Compound & Symmetry & System & Method & Remark & Result \\
\hline
O vacancy with 2 added H near the interface of Al$_{2}$O$_{3}$ on As-terminated GaAs(001) & - & 1.8 Å into the amorphous Al2O3 from interface 1, the upper As-terminated (001) face of GaAs against Al2O3 & HISS & one site in one model; a metastable level in HSE06; the passivant doesn't stay bonded at the defect; its depth differs with its charge; the same calculation in HSE06 missed its lab check & +2/+1 CTL relative to the GaAs VBM 0.65 eV \\
MoOF$_{4}$* → MoF$_{4}$* + O* on Mo(110) precovered with 3.6 C$_{2}$H$_{5}$/nm² & - & 1.12 nm² cell & r2SCAN+rVV10//rev-vdW-DF2 & the same calculation in rev-vdW-DF2 missed its lab check on clean surfaces' barriers; the layer rearranges into a higher form than its reference, and a lower one may exist; it may split as it lands & barrier height from the adsorbed reactant to the transition state 0.11 eV \\
CH$_{3}$CH$_{2}$I* → C$_{2}$H$_{5}$* + I* on Ru(0001) precovered with 2.0 CH$_{2}$CHCHCH$_{2}$/nm² & - & 1.02 nm² cell & r2SCAN+rVV10//rev-vdW-DF2 & the same calculation in rev-vdW-DF2 missed its lab check on clean surfaces' barriers; the barrier may be too low, as DFT didn't follow the whole path; the top lies below the separated reactants or products & barrier height from the adsorbed reactant to the transition state -0.02 eV; activation barrier for the back reaction starting from separately adsorbed products 1.90 eV \\
short-circuited metal/insulator/metal stack of monoclinic P21/c Hf$_{0.5}$Zr$_{0.5}$O$_{2}$(001) with N-terminated TiN(111) contacts on both sides & - & 8 cation planes thick, ordered alloy, clamped to the polar phase's lattice, twofold axis a along the polar phase's long axis, rock-salt TiN strained to fit the film, abrupt single-domain model & r2SCAN+rVV10 & not checked against measurements; an electrode reconstructed; an electrode reconstructed in the reference capacitor & energy relative to the same capacitor with the film in the polar phase 8 meV per formula unit; share of the energy relative to the polar capacitor due to the two interfaces and the electric field 0.41 J/m² \\
HfAl$_{2}$O$_{5}$ (amorphous) & - & reaction Hf-O + H2 → Hf-H + H-O of one molecule with one Hf-O bond, at one 2.09 Å bond picked for a low transition state, with the attacked Hf bonded to 6 O, and the leaving O to 2 Al and 1 Hf at angles of 99° and 111° to the bond & r2SCAN+rVV10 & a learned potential made the glass; other bonds change too; the attacked bond doesn't fully break & ZPE-corrected minus uncorrected reaction energy (both measured from the free gas and the empty glass) 0.28 eV \\
a-Ga$_{2}$O$_{3}$ & - & O atom (bonded to 3 Ga; 2.75 Å from the defect) at an O vacancy (charge 0; the missing O was bonded to 3 Ga; nearest metals Ga at 1.4 Å, Ga at 1.7 Å, Ga at 2.5 Å, Ga at 3.3 Å and Ga at 3.4 Å) & LAK on r2SCAN geometries & such values missed their lab check; a learned potential made the glass & ¹⁷O C_Q 4.97 MHz \\
F-covered RuAl(110) (1.0 F/nm² on the terrace) & - & etch step *RuF + *F → RuF2(g) (the Ru is an adatom, and takes F from the terrace), 1.00 nm² cell & r2SCAN+rVV10 & r2SCAN+rVV10's magnetism here may be an artefact & zero-point-energy contribution to the activation barrier 0.00 eV \\
4H-silicon carbide & P6$_{3}$mc & $\mathrm{Mn_{Si}}$ defect, 4H polytype, quasi-cubic (k) Si site, charge -1, 4 unpaired electrons, no free-carrier scattering, 1e20 defects/cm³, 300 K, relaxation-time approximation & PBEsol (partly with r2SCAN force constants) + T-matrix and Boltzmann transport & the same calculation in r2SCAN missed its lab check on dopants that give free carriers; the defect's scattering is probably a little low; leaves out scattering by the defect's spin or reorientation; rough, as its electronic state depends on the k-points; rough, as an atom is too loosely held to be harmonic; sensitive to a small gap between the defect's levels & cut-off frequency below which phonon modes account for 50% of the lattice heat conduction 5.1 THz; phonon MFP at 50% thermal conductivity accumulation 65 nm \\
alpha-quartz silica & P3$_{2}$21 & $\mathrm{Tc_{Si}}$ defect, net spin 4 μB at charge -1 and 3 μB at charge -2 & DFT-r2SCAN & such energies were too low in their lab check & vertical excitation energy from the defect level to the CBM, initial charge state -2 1.47 eV; vertical luminescence energy for valence-band hole capture, initial defect charge -2 5.14 eV \\
Ru(cymene)(chd) + CH$_{3}$ → Ru(cyclo[C(CH(CH$_{2}$)(CH$_{3}$))CHCHC(CH$_{3}$)CHCH])(chd) + CH$_{4}$ in the gas phase & - & chd: 1,3-cyclohexadiene, cymene: p-cymene & ωB97X-D3(BJ) & - & C–H interatomic distance for the bond that reacts in the first reactant 1.10 angstrom; C–H Mayer bond order in the first reactant (reacting bond) 0.97; Hirshfeld partial charge on the Ru atom of the first reactant 0.32 e; Hirshfeld atomic charge of the carbon at the reaction centre in the first reactant -0.12 e \\
amorphous InGaZnO$_{4}$ with a surface OH density of 6.9 nm⁻² & - & band of the Al-O stretch of O bonded to Al, Ga and In (mixed with the In-O stretch of O bonded to Al, Ga and In; one mode per cell) at the reacting site before the step O-AlMe(OiPr)* + H2O → O-Al(OH)(OiPr)* + CH4 (earlier: AlMe2(OiPr) monomer binds at O-H and loses Me as CH4), 1.2 nm² cell & DFT-PBEsol & not checked against measurements; one small patch, and a learned potential made the glass & absolute IR intensity A per cell (E-field perpendicular to the surface) 19 km/mol \\
bare Al(111) & - & band of the Al-Si stretch of Si bonded to Al and three C (mixed with the motion of the slab's own bonds; one mode per cell) at the reacting site after the step SiMe3(NMe2) → SiMe3* + NMe2*, 1.1 nm² cell & rev-vdW-DF2 & the product may have lower forms & average bond length for the stretching mode 2.535 angstrom \\
monoclinic hafnium oxide & - & ($\mathrm{Ta_{Hf}}$–$\mathrm{Y_{Hf}}$) defect complex, in its lowest form at each charge & DFT-HSE06 & not checked against measurements & V$_{rel}$ (q = 0) 3.2 Å3; formation energy sensitivity to equibiaxial tensile strain in the (001) plane for the defect with charge 0, ∂E$_{form}$/∂ε -51 meV/%; strain derivative of the defect formation energy under uniaxial tension along [100], charge state 0 -19 meV/% \\
clean Si(001)-(2×1) terraces separated by rebonded SB steps & - & reaction Ge2H6(g) → Ge2H5* + H* (dissociative adsorption) at the two atoms of the upper terrace's last dimer (bare Si and bare Si), 4.73 nm² cell & r2SCAN+rVV10 & the steps were kept buckled, though a level form with spins is lower in some methods & product-state bond length of the newly formed Ge–Si bond 2.38 angstrom; product-state bond length of the newly formed H–Si bond 1.49 angstrom \\
elementary step Co(CO)$_{3}$(NO)* → Co(CO)$_{2}$(NO)* + CO* on CoAl(110) (Al/Co termination) precovered with 4.4 CH$_{3}$ per nm² & - & 0.91 nm² cell & harmonic transition-state theory on RPBE//rev-vdW-DF2 & the layer rearranges into a higher form than its reference, and a lower one may exist; the saddle has no imaginary mode on a rigid slab; may be too fast, as any rise to the separated fragments isn't counted; further bonds break past the saddle & log₁₀ of the forward rate constant k$_{f}$ (s⁻¹) at 200 °C 12.7; log₁₀ of the forward rate constant k$_{f}$ (s⁻¹) at 300 °C 12.7; log₁₀ of the forward rate constant k$_{f}$ (s⁻¹) at 400 °C 12.7 \\
GeSe$_{2}$ (amorphous) & - & reaction Ge-Se + NH3 → Ge-NH2 + H-Se of one molecule with one Ge-Se bond, at one 2.38 Å bond picked as typical, with the attacked Ge bonded to 4 Se, and the leaving Se to 2 Ge at an angle of 80° to the bond & r2SCAN+rVV10 & this method missed its lab check on reaction energies; a learned potential made the glass & free energy change of the reaction at 25 °C with every gaseous species at 1 bar 1.21 eV; free energy change of the reaction at 400 °C with every gaseous species at 1 bar 1.78 eV; free energy change of the reaction at 900 °C with every gaseous species at 1 bar 2.47 eV \\